DFT results

Compound & Space group & Functional & Remark & Bulk over shear modulus & Longitudinal sound speed [km/s] & Transverse sound speed [km/s] & Mean sound speed [km/s] & Debye temperature [K] & Minimum lattice thermal conductivity [W/(m K)] \\
\hline
B₂ZnZr₂ & Cmmm, No. 65 & r2SCAN & metallic, and in good metals electrons carry most of the heat & 1.29 & 6.97 & 4.31 & 4.75 & 593 & 1.5 \\
Rh2PdB2 & Cc & r2SCAN & metallic, and in good metals electrons carry most of the heat & 3.57 & 5.49 & 2.48 & 2.80 & 371 & 1.2 \\
La$_{2}$Rh$_{4}$P$_{3}$ & I$\bar{4}$m2, No. 119 & r2SCAN & metallic, and in good metals electrons carry most of the heat & 2.44 & 5.47 & 2.81 & 3.15 & 359 & 0.90 \\
VP$_{3}$ & Imm2, No. 44 & r2SCAN & metallic, and in good metals electrons carry most of the heat & 1.18 & 8.13 & 5.13 & 5.64 & 694 & 1.7 \\
C12H15NO5 & P21 & r2SCAN+rVV10 & - & 2.65 & 3.79 & 1.90 & 2.13 & 314 & 1.0 \\
C$_{11}$H$_{9}$F$_{2}$NO$_{2}$ & P$\bar{1}$, No. 2 & r2SCAN+rVV10 & - & 2.14 & 3.65 & 1.96 & 2.19 & 310 & 0.95 \\
Ba$_{5}$Al$_{5}$Si & P$\bar{6}$m2, No. 187 & r2SCAN & metallic, and in good metals electrons carry most of the heat & 1.75 & 3.76 & 2.14 & 2.38 & 225 & 0.45 \\
TaNb$_{6}$Mo$_{5}$ & Cmmm, No. 65 & r2SCAN & metallic, and in good metals electrons carry most of the heat & 3.31 & 5.53 & 2.57 & 2.89 & 335 & 0.90 \\
V$_{2}$CoNiIr$_{2}$Al$_{2}$ & P$\bar{4}$m2, No. 115 & r2SCAN & metallic, and in good metals electrons carry most of the heat & 3.14 & 5.51 & 2.61 & 2.93 & 372 & 1.1 \\
LaRu$_{2}$GaC & Cmcm, No. 63 & r2SCAN & metallic, and in good metals electrons carry most of the heat & 2.73 & 5.15 & 2.55 & 2.87 & 334 & 0.87 \\
RhPt$_{7}$ & Fm$\bar{3}$m, No. 225 & r2SCAN & metallic, and in good metals electrons carry most of the heat & 3.30 & 4.23 & 1.96 & 2.21 & 266 & 0.74 \\
Ba$_{2}$Sr$_{6}$RhPd & Fm$\bar{3}$m, No. 225 & r2SCAN & metallic, and in good metals electrons carry most of the heat & 1.73 & 3.00 & 1.72 & 1.91 & 159 & 0.28 \\
Y$_{2}$Cu$_{3}$Ga$_{5}$ & P$\bar{4}$m2, No. 115 & r2SCAN & metallic, and in good metals electrons carry most of the heat & 2.22 & 4.77 & 2.53 & 2.83 & 326 & 0.82 \\
Ba$_{2}$IrPdGe & P4/nmm, No. 129 & r2SCAN & metallic, and in good metals electrons carry most of the heat & 2.44 & 3.04 & 1.57 & 1.75 & 170 & 0.36 \\
La2Pt9Al & Cmmm & r2SCAN & metallic, and in good metals electrons carry most of the heat & 2.70 & 4.23 & 2.10 & 2.36 & 266 & 0.67 \\
Bi$_{2}$Se & P$\bar{3}$m1, No. 164 & r2SCAN+rVV10 & metallic, and in good metals electrons carry most of the heat & 1.89 & 2.69 & 1.50 & 1.67 & 157 & 0.32 \\
Ba$_{2}$VO$_{4}$ & P2$_{1}$/c, No. 14 & r2SCAN+U & - & 2.10 & 4.60 & 2.48 & 2.77 & 319 & 0.79 \\
LaCdPO & R$\bar{3}$m, No. 166 & r2SCAN & - & 1.85 & 4.92 & 2.76 & 3.07 & 334 & 0.78 \\
Ba$_{2}$HfTiO$_{6}$ & Fm$\bar{3}$m, No. 225 & r2SCAN & - & 1.58 & 6.68 & 3.92 & 4.34 & 542 & 1.4 \\
Rb$_{2}$SiF$_{6}$ & Fm$\bar{3}$m, No. 225 & r2SCAN & - & 2.34 & 3.14 & 1.64 & 1.84 & 215 & 0.55 \\
LaScPt$_{2}$Si$_{2}$ & P$\bar{3}$m1, No. 164 & r2SCAN & metallic, and in good metals electrons carry most of the heat & 2.08 & 4.87 & 2.64 & 2.94 & 327 & 0.79 \\
SrCaNi2As2 & P-3m1 & r2SCAN & metallic, and in good metals electrons carry most of the heat & 1.92 & 4.97 & 2.75 & 3.07 & 334 & 0.78 \\
HfPt$_{5}$P & P4/mmm, No. 123 & r2SCAN & metallic, and in good metals electrons carry most of the heat & 3.64 & 4.24 & 1.90 & 2.15 & 255 & 0.71 \\
Cr3Rh5 & Cmmm & r2SCAN & metallic, and in good metals electrons carry most of the heat & 1.64 & 6.06 & 3.51 & 3.90 & 486 & 1.3 \\